{"compound": "the aqueous conversion of [CeF4(OH)(H2O)2]⁻ (pentagonal bipyramidal, singlet) to [CeF4(OH)]⁻ (trigonal bipyramidal, singlet)", "system": "balanced by liquid water", "method": "r2SCAN-D4/SMD//B3LYP-D4 with no outer waters", "remark": "not checked against measurements", "change in standard Gibbs free energy at 25 °C [kJ mol⁻¹]": -2.3}
{"compound": "AlAs", "space_group": "F-43m", "system": "interstitial Zn at the As core of the 30° Shockley partial, Burgers vector 1/6⟨112⟩, line along ⟨110⟩, glide plane (111), core structure: glide set, with its core atoms paired along the line, one defect per 16.1 Å of line", "method": "dielectric-dependent r2SCAN hybrid on r2SCAN geometries", "remark": "the same calculation in r2SCAN missed its lab check in Si", "binding energy to the dislocation (positive = attractive) for a mid-gap Fermi level, charge state 0 at the core and +2 in the bulk [eV]": 2.43}
{"compound": "Cu diffusion along the Σ7 (21-30)[0001] symmetric tilt grain boundary in hcp Ru", "method": "r2SCAN", "remark": "this method missed its lab check", "Em of the substitutional Cu–Ru vacancy pair along [4-510] [eV]": 2.54, "Em of the Cu interstitial/interstitialcy along [0001] [eV]": 1.34}
{"compound": "cubic Y₂O₃", "space_group": "No. 206", "system": "complex formed by a zirconium-for-yttrium substitution and a zirconium-for-yttrium substitution (Zr_Y–Zr_Y), charge -1, spin 1/2, on the Y site with 6 O at a mean 2.28 Å and the Y site with 6 O at a mean 2.28 Å, about C1 symmetry, nucleus: Zr with 6 O at 2.16 to 2.26 Å, part of the defect and with the most spin", "method": "PBEsol on HSE06 geometries", "remark": "hardly checked against measurements for such a metal; the orbital term is left out, and may be large; the isotropic part lacks core polarization", "⁹¹Zr anisotropic hyperfine coupling constant b (A∥ = a + 2b) [MHz]": -11.0}
{"compound": "YAl3N4", "space_group": "Cm", "system": "Sr on Al's site, an ordered alloy, on the 2a site with 4 N neighbours at a mean 1.96 Å", "method": "DD-RSH-CAM", "remark": "a lower state may be missing; this method missed its lab check on levels", "zero-phonon line (ZPL) for electron capture at q = 0 [eV]": 3.22, "Franck–Condon shift for electron capture at charge 0 [eV]": 1.63, "average phonon energy ⟨ħω⟩ for electron trapping at a defect of charge 0 [meV]": 43, "lower limit of the Huang-Rhys parameter for electron capture at q = 0": 37.8, "classical electron capture barrier for charge state 0 [eV]": 0.39, "emission peak energy for radiative electron capture in charge state 0 [eV]": 1.59}
{"compound": "gaseous MoO2(Me-amd)2", "system": "name: bis(N,N'-dimethylacetamidinato)dioxomolybdenum", "method": "binary-encounter-Bethe (BEB) theory on G0W0 levels//ωB97X-D3(BJ)", "remark": "not checked against measurements", "peak total electron-impact ionisation cross-section [Å²]": 40.0, "peak position of the electron-impact ionization cross section [eV]": 77}
{"compound": "polar orthorhombic (Pca21) Hf₀.₅Zr₀.₅O₂ with Y on 12.5% of the cation sites and W on 6.25% of the cation sites", "system": "unstressed, one Hf₁₃Zr₁₃Y₄W₂O₆₄ SQS, uniform polarization inversion, SA-type oxygen displacement across the cation planes, Pbcm structure on the path", "method": "LDA", "remark": "not checked against measurements", "ferroelectric switching barrier [meV per formula unit]": 156.2, "energy offset of the reversed-polarization state from the starting state, without dopant migration [meV per formula unit]": 2.5, "Ps along c (ΔP/2) [μC/cm²]": 69.5}
{"compound": "bare rutile GeO2(110)", "system": "ordered monolayer of the thiol C8H18S (R-SH → RS* + H*, R = octyl, H* on a surface anion)", "method": "BEEF-vdW on rev-vdW-DF2 geometries", "remark": "not checked against measurements; sensitive to the slab's thickness; a small difference, which magnifies errors; at one density or more, not every molecule is bonded to the surface; at one density or more, protons moved, so the layer isn't quite the equation's product", "ΔE_rxn per additional molecule for a coverage change from 3.74 to 4.20 nm⁻² (exothermic if negative) [eV]": -2.6}
{"compound": "Ag solute at the fcc Ir Σ5 (001) twist boundary", "system": "boundary loaded with 1.35 solute atoms per nm²", "method": "PBEsol", "remark": "the same calculation in r2SCAN missed its lab check", "energy change on moving the solute from its most stable bulk Ir site to the most stable segregation site (negative if bound) [eV]": -0.85}
{"compound": "gas-phase ligand exchange Sc(Me-amd)Cp2 + AlH3 → ScH(Me-amd)Cp + AlH2Cp", "system": "Me-amd: N,N'-dimethylacetamidinate", "method": "collision-limit rate theory on PW6B95-D3(BJ)//ωB97X-D3(BJ)", "remark": "not checked against measurements; no saddle was found, and the real rate may be far lower; the pair may be trapped as a complex", "log10 of an upper limit on the rate constant (cm³ molecule⁻¹ s⁻¹) at 100 °C in the high-pressure limit": -23.1, "log10 of an upper limit on the rate constant (cm³ molecule⁻¹ s⁻¹) at 200 °C in the high-pressure limit": -19.7, "log10 of an upper limit on the rate constant (cm³ molecule⁻¹ s⁻¹) at 300 °C in the high-pressure limit": -17.5, "log10 of an upper limit on the rate constant (cm³ molecule⁻¹ s⁻¹) at 400 °C in the high-pressure limit": -16.0}
{"compound": "a-In–Ga–Zn–O with cation ratio In:Ga:Zn = 2:3:1", "system": "In atom (bonded to 5 O; to 6 O without the defect; 2.51 Å from the defect) at an O vacancy (charge 0; the missing O was bonded to 2 In and 1 Ga; nearest metals Ga at 1.5 Å, In at 1.7 Å, In at 2.5 Å, Ga at 2.8 Å and Zn at 3.1 Å)", "method": "HSE06 on r2SCAN geometries", "remark": "such values missed their lab check, which had only other elements; a learned potential made the glass", "¹¹⁵In quadrupolar coupling constant C_Q [MHz]": 217}
{"compound": "cleavage of the Ge-N bond by aqueous F⁻ in the GeF₃-NHGe(OH)₃ cluster model of an oxidized Ge nitride surface", "system": "3 additional explicit water molecules, 1 M etchant, associative pathway, not the lowest path found", "method": "PBE0-D3(BJ)/SMD//B3LYP-D4", "remark": "this method missed its lab check", "Gibbs energy of activation at 25 °C taken as the largest increase from the reactants or any preceding minimum [kJ mol⁻¹]": 47.1}
{"compound": "interstitially incorporated Ir in amorphous InGaZnO₄", "system": "energetically preferred site of each cell, arithmetic mean over cells", "method": "r2SCAN", "remark": "not checked against measurements; a learned potential made the glass; charge or spin leaves the guest in some cells; a charge between them is left out, as it didn't stay on the guest; inside a band", "(+3/−1) CTL above the VBM [eV]": 1.55}
{"compound": "unmodified aluminum (111)", "system": "ordered monolayer of the phosphonic acid C6H7O3P (R-PO(OH)2 → RPO3* + H2, R = phenyl), 4.84 × 10¹⁴ molecules/cm², 2 per cell", "method": "rev-vdW-DF2", "remark": "this kind of calculation missed its lab check; such changes were mostly too negative; a thicker slab binds a little more weakly; the molecules pull a cation off the surface, and may etch it", "work function difference (coated minus uncoated) [eV]": -1.79}
{"compound": "θ-Al2O3", "space_group": "C2/m", "system": "F on O's site next to Ga on Al's site, charge 0, spin 1/2, on the Al site with 4 O at a mean 1.77 Å and the O site with 3 Al at a mean 1.83 Å, about Cs symmetry, nucleus: Ga with 3 O at 1.87 to 1.89 Å, part of the defect and with the most spin", "method": "HSE06", "remark": "this charge is never the stable one", "CQ(⁶⁹Ga) [MHz]": 15.3, "nuclear quadrupole coupling asymmetry η": 0.02, "integrated spin magnetization in the atom's Voronoi volume [electrons]": 0.454, "s-orbital spin population in the atom's PAW sphere [electrons]": 0.259, "p-orbital spin population in the atom's PAW sphere [electrons]": 0.108}
{"compound": "A-La₂O₃", "system": "complex formed by a nitrogen-for-oxygen substitution and a nitrogen-for-oxygen substitution (N_O–N_O), charge +3, spin 1/2, on the O site with 4 La at a mean 2.39 Å and the O site with 4 La at a mean 2.39 Å, about Ci symmetry, nucleus: La with 6 O at 2.34 to 2.64 Å and 1 N at 2.99 Å, 2.99 Å from the atom with the most spin, mean of 2 alike", "method": "r2SCAN on HSE06 geometries", "integrated spin magnetization in the atom's Voronoi volume [electrons]": 0.000}